First-principles data

Task: estimate the r²SCAN on PBEsol geometries result for randomly placed interstitial N atoms in Mo (Im-3m) (6.0 per 100 lattice sites).
Answer: rough share of the projected density of states at the Fermi level (on Mo) 99 % and rough share of the projected density of states at the Fermi level (on N) 1 %

Task: estimate the r²SCAN on PBEsol geometries result for randomly located silicon vacancy defects (V_Si) in NbSi2 (P6222) (concentration 9% on the silicon sublattice, 5.8 per 100 sites overall).
Answer: rough share of the projected density of states at the Fermi level (on Nb) 85 % and rough share of the projected density of states at the Fermi level (on Si) 15 %

Task: estimate the r²SCAN on PBEsol geometries result for anti-site disordering in Ru2Al3 (I4/mmm) (long-range order parameter S = 0.00, with 1 fully ordered and 0 fully disordered) (remark: run without spin, though such a defect may be magnetic; the lattice partly rebuilt itself on relaxing; a cell changed shape, which a film might not allow).
Answer: rough share of the projected density of states at the Fermi level (on Al) 5 % and rough share of the projected density of states at the Fermi level (on Ru) 95 %

Task: estimate the r²SCAN on PBEsol geometries result for amorphous Ti80Si20 (a-Ti80Si20) (liquid-quenched) (remark: a learned potential made the glass).
Answer: rough share of the projected density of states at the Fermi level (on Ti) 99 % and rough share of the projected density of states at the Fermi level (on Si) 1 %

Q: What does r²SCAN on PBEsol geometries give for amorphous Rh65C35 (melt-quenched) (remark: some light atoms bonded to each other; a learned potential made the glass)?
A: The rough share of the projected density of states at the Fermi level (on Rh) is 96 % and the rough share of the projected density of states at the Fermi level (on C) is 4 %.

Task: estimate the r²SCAN on PBEsol geometries result for amorphous Ta2Si (a-Ta2Si) (liquid-quenched) (remark: a learned potential made the glass).
Answer: rough share of the projected density of states at the Fermi level (on Ta) 96 % and rough share of the projected density of states at the Fermi level (on Si) 4 %

Q: What does r²SCAN on PBEsol geometries give for randomly distributed substitutional C on Si sites in CoSi2 (Fm-3m) (concentration 9% on the silicon sublattice, 5.8 per 100 sites overall) (remark: many defects may have changed form on relaxing; not fully relaxed)?
A: The rough share of the projected density of states at the Fermi level (on Co) is 80 %, the rough share of the projected density of states at the Fermi level (on Si) is 18 % and the rough share of the projected density of states at the Fermi level (on C) is 3 %.

Task: estimate the r²SCAN on PBEsol geometries result for randomly distributed substitutional Ti on Si sites in TiSi2 (Fddd) (concentration 18% on the silicon sublattice, 11.9 per 100 sites overall) (remark: a cell changed shape, which a film might not allow).
Answer: rough share of the projected density of states at the Fermi level (on Ti) 91 % and rough share of the projected density of states at the Fermi level (on Si) 9 %

Task: estimate the r²SCAN on PBEsol geometries result for randomly located aluminum vacancy defects (V_Al) in Al8Mo3 (C2/m) (concentration 8% on the aluminum sublattice, 6.1 per 100 sites overall).
Answer: rough share of the projected density of states at the Fermi level (on Al) 8 % and rough share of the projected density of states at the Fermi level (on Mo) 92 %

Q: What does r²SCAN on PBEsol geometries give for randomly distributed substitutional Ti on Al sites in TiAl (P4/mmm) (concentration 6% on the aluminum sublattice, 2.9 per 100 sites overall)?
A: The rough share of the projected density of states at the Fermi level (on Ti) is 98 % and the rough share of the projected density of states at the Fermi level (on Al) is 2 %.

Task: estimate the r²SCAN on PBEsol geometries result for randomly placed interstitial H atoms in NiSi (Pnma) (3.1 per 100 lattice sites).
Answer: rough share of the projected density of states at the Fermi level (on Ni) 81 %, rough share of the projected density of states at the Fermi level (on Si) 19 % and rough share of the projected density of states at the Fermi level (on H) 0.0 %

Task: estimate the r²SCAN on PBEsol geometries result for a random distribution of interstitial hydrogen in RuAl (Pm-3m) (N_defects/N_sites = 6.1/100).
Answer: rough share of the projected density of states at the Fermi level (on Ru) 100 %, rough share of the projected density of states at the Fermi level (on Al) 0.0 % and rough share of the projected density of states at the Fermi level (on H) 0.0 %

Q: What does r²SCAN on PBEsol geometries give for randomly placed Rh atoms on Al sites in RhAl (Pm-3m) (11.8 per 100 lattice sites, or 24% of the Al sites) (remark: a cell changed shape, which a film might not allow)?
A: The rough share of the projected density of states at the Fermi level (on Rh) is 100 % and the rough share of the projected density of states at the Fermi level (on Al) is 0.0 %.

Q: What does r²SCAN on PBEsol geometries give for randomly placed O atoms on C sites in WC (P-6m2) (11.8 per 100 lattice sites, or 24% of the C sites)?
A: The rough share of the projected density of states at the Fermi level (on W) is 93 %, the rough share of the projected density of states at the Fermi level (on C) is 2 % and the rough share of the projected density of states at the Fermi level (on O) is 5 %.

Q: What does r²SCAN on PBEsol geometries give for randomly distributed substitutional Al on Ni sites in Ni2Al3 (P-3m1) (concentration 8% on the nickel sublattice, 3.0 per 100 sites overall)?
A: The rough share of the projected density of states at the Fermi level (on Al) is 17 % and the rough share of the projected density of states at the Fermi level (on Ni) is 83 %.

Q: What does r²SCAN on PBEsol geometries give for amorphous Mo65C35 (a-Mo65C35) (liquid-quenched) (remark: some light atoms bonded to each other; a learned potential made the glass)?
A: The rough share of the projected density of states at the Fermi level (on Mo) is 95 % and the rough share of the projected density of states at the Fermi level (on C) is 5 %.